{"formula": "C-type yttria", "case": "pair made of interstitial oxygen and interstitial oxygen (O_{i}–O_{i}), charge +1, spin 1/2, about C1 symmetry, nucleus: Y with 6 O at 2.16 to 2.32 Å, 2.3 Å from the atom with the most spin", "xc": "HSE", "remark": "the isotropic part lacks core polarization", "A_iso(⁸⁹Y) [MHz]": 2.92, "Y-89 axial HFCC b (A∥ = a_iso + 2b) [MHz]": -0.13}